Simulation summary

When Ag substituting for Cu in LaCu2Sb2Se2O4 [Fmmm] (1 in 6) is calculated with r2SCAN meta-GGA (remark: doubtful: it includes the strain energy of another functional's geometry), the substitutional energy is 0.04 eV.